First-principles data

Compound  Symmetry  System  Functional  Electron band mass [mₑ]
orthorhombic MgZn3Se2Te2  Cmm2  -  PBEsol+U  0.12
orthorhombic Pb4SnSe2Te3  Imm2  (010)-plane biaxial strain: +4.5%  WC  0.16